PBEsol+U gives Ra2LuMoO6 (space group Fm-3m) a density of electronic states g(E) within roughly 0.4 eV on either side of the Fermi level of 0.379 states/eV per atom.

HSE06+D3 predicts that BiSb3S2Se2Te2 (space group Pm) has a formation energy referenced to the Pm phases of Sb2SSeTe and Bi2SSeTe of 4.709 meV atom⁻¹.

r²SCAN+SOC predicts that a neutral zirconium vacancy (V(Zr)) in intermetallic Zr6AuSn (space group Pm-3, cubic) (32-atom cell, μi = μi(pure element)) (remark: doubtful: it includes the strain energy of another functional's geometry) has a formation energy E_f of 2.49 eV.

GGA-PBEsol predicts that a (110)-oriented intermetallic NiBi2 surface (space group Pa-3, cubic) (9.2 Å thin film) has a vacuum work function of 4.08 eV.

r²SCAN+SOC predicts that substitutional gallium on the tin site (Ga(Sn)) in intermetallic Pd6SnBi2 (space group Cm, monoclinic) (substitution level 1/4) (remark: doubtful: it includes the strain energy of another functional's geometry) has an energy of substitution of 0.10 eV.

r²SCAN gives Ge substituting for Sb in FrMnSb (space group P4/nmm) (1 in 8) an a of 4.759 Å, a c lattice constant of 9.417 Å, a mean dopant-site bond length (CN = 4) of 2.602 Å and a per-atom volume change ΔV/V0 of -0.989 %.

r²SCAN gives Sn substituting for Pd (site 2 of 2) in D022 TaPd3 (space group I4/mmm) (1 in 27) an energy of substitution of 1.27 eV.

HISS predicts that a (010)-oriented intermetallic W2CoNi surface (space group C2/m, monoclinic) (8.3 Å thin film) has a density of electronic states g(E) within roughly 0.2 eV on either side of the Fermi level of 0.588 states/eV per atom.